AlC2Nb (11-20) in R-3m (film thickness 7.8 Å) was studied in hybrid DFT (HSE06) (remark: doubtful), where its electronic DOS in a window of about ±0.2 eV centered on the Fermi energy equals 0.193 states/eV per atom.